Computed values

Task: estimate the B2GP-PLYP-D3(BJ)//ωB97X-D3(BJ) result for Cl⁺ fragment ion production via e⁻ + GaCl(PH3) → Ga(PH3) + Cl⁺ + 2e⁻ in the gas phase (remark: not checked against measurements).
Answer: 0 K thermochemical threshold energy 17.55 eV

Q: What does r2SCAN-D4//ωB97X-D3(BJ) give for the gas-phase dissociative electron attachment e⁻ + SnH3(iPr) → SnH3⁻ + iPr (remark: not checked against measurements)?
A: The 0 K thermochemical threshold energy is 0.42 eV.

Task: estimate the r2SCAN-D4//ωB97X-D3(BJ) result for the gas-phase dissociative ionization e⁻ + ZrCl4(NCMe) → ZrCl4 + MeCN⁺ + 2 e⁻ (NCMe: acetonitrile) (remark: not checked against measurements).
Answer: 0 K thermochemical threshold energy 12.38 eV

Task: estimate the ωB97M-V//ωB97X-D3(BJ) result for the gas-phase dissociative ionization e⁻ + Al(iBu) → Al + iBu⁺ (rearranged) + 2 e⁻ (remark: not checked against measurements).
Answer: 0 K thermochemical threshold energy 9.22 eV